Calculated properties

Q: What does DLPNO-CCSD(T)/CBS//B3LYP-D4 plus ωB97M-V/SMD solvation give for aqueous Si-O scission with H₂O₂ as the etching species (no O-O cleavage, SiF₃-OSiH₃ cluster for SiO₂) (3 further explicit waters, etchant at 1 mol/L, associative path) (remark: this method missed its lab check)?
A: The ΔG(INT3, adduct) vs. separated reactants at 25 °C is 62.6 kJ mol⁻¹, the fourth transition-state free energy with respect to infinitely separated reactants (silicon–oxygen bond cleavage, 25 °C) is 74.8 kJ mol⁻¹ and the free energy of the product complex with respect to the isolated reactants at 25 °C is 61.0 kJ mol⁻¹.

Task: estimate the binary-encounter-Bethe (BEB) theory on G0W0 levels//ωB97X-D3(BJ) result for gaseous BOF (name: fluorooxoboron) (remark: not checked against measurements).
Answer: electron ionization (EI) cross-section peak energy 103 eV

Task: estimate the DFT (r2SCAN) result for Iᵢ migration in TaN (P-6m2) (at rest I takes a site of N and pushes that atom out, at the highest saddle for diffusion in three dimensions, I next to 2 N and 3 Ta, host N displaced off the lattice sites).
Answer: I vibrational energy ħω (lowest of three modes, frozen host lattice) 34 meV, I LVM energy (middle of 3 modes, fixed host) 36 meV and highest of the three localised-mode energies of iodine (frozen host) 42 meV

Q: What does r²SCAN+rVV10 give for monoclinic HfO₂ of space group P21/c doped with La (3.12% of cation sites) and Y (3.12% of cation sites), compensated by vacancies on 1.56% of O sites (stress-free, one quasi-random Hf30LaYO63 cell) (remark: not checked against measurements)?
A: The energy relative to the polar orthorhombic Pca2_1 phase is -24.5 meV per formula unit.

Q: What does r²SCAN+rVV10 give for a C atom (in C4H11NSi; bonded to 3 H and C; 1.7 Å above the adsorbate-free surface's top heavy atom) of reacted SiH3(NEt2) (split into C4H11NSi (on O and Ru) and 2 × H (on Ru)) on O(2×2)/Ru(0001) surface with hcp-site O at 1/4 ML coverage (coverage 0.99 per nm²) (remark: other products may be lower)?
A: The minimum bond distance r_min(C–H) is 1.09 Å, the length of the longest carbon–hydrogen bond is 1.12 Å and the interatomic distance between bonded C atoms is 1.52 Å.

Q: What does ωB97X-D3(BJ) give for gaseous Fe(CO)4(PF3)⁻ (doublet, anion of: tetracarbonyl(trifluorophosphine)iron) (remark: the ion is at best metastable)?
A: The ZPE correction is 1.150 eV.

Q: What does optB88-vdW//rev-vdW-DF2 give for Si₂H₆* + Cl* → SiH₃SiH₂* + HCl* on Ti₅Si₃(0001) (Si/Ti termination) (remark: not checked against measurements; the program warned about an electronic state)?
A: The reaction energy with each species adsorbed separately is 2.30 eV.

Task: estimate the hybrid DFT (HSE06) result for a C atom (bonded to 1 C at 1.57 Å and 3 Si at 1.93 to 1.95 Å; 1.7 Å from the defect's centre; 3.9 Å into the 4H-SiC from the interface) at a Si vacancy (charge +1; spin moment 1 μB; 5.3 Å into the 4H-SiC from the interface) in a stack of SiO2 on 4H-SiC(11-20) (remark: one small model of the interface; atoms move off their sites).
Answer: C IAO charge (ground state) -0.74 e

Q: What does LAK on r²SCAN geometries give for an O atom (bonded to 1 In, 2 Ga and 1 Zn at 1.89 to 2.18 Å) in amorphous In-Ga-Zn oxide (In:Ga:Zn = 2:3:1) (defect-free, quenched sample 7) (remark: such values missed their lab check; a learned potential made the glass; the sign means little, as η is near 1)?
A: The C_Q(¹⁷O) is 2.03 MHz.

Q: What does optB88-vdW//rev-vdW-DF2 give for the reaction PtO(MeCp)* → PtO* + (MeCp)* on Pt(111) (remark: this method puts whole depositions too far uphill; an adsorbate's ring lies on the surface, and has nearly left its metal)?
A: The reaction energy with each species adsorbed separately is -0.22 eV.

Task: estimate the HSE06 on r²SCAN geometries result for lithium interstitial at the P-core 90-degree Shockley partial in InP (F-43m) (Burgers vector 1/6⟨112⟩, line along ⟨110⟩, glide plane (111), core structure: glide set, with the double-period reconstruction, one defect per 16.7 Å of line) (remark: not checked against measurements; includes the potential of a charged line, which depends on the cell).
Answer: (+1/-1) transition level above the bulk valence band maximum for the defect at the dislocation core 0.99 eV and (-1/-3) transition level above the bulk valence band maximum for the defect at the dislocation core 1.28 eV

Q: What does DLPNO-CCSD(T)/CBS//B3LYP-D4 plus ωB97M-V/SMD solvation give for Si–C bond cleavage of SiF₃–CH₂SiH₃, a SiC/SiCO cluster model, by two HF in aqueous solution (3 further explicit waters, etchant at 1 mol/L, its parts already together, associative path) (remark: this method missed its lab check; the change with temperature is unreliable)?
A: The lg(k/s⁻¹) per bond from Eyring theory at 80 °C and c(preassociated etchant) = 1 mol/L is -11.4.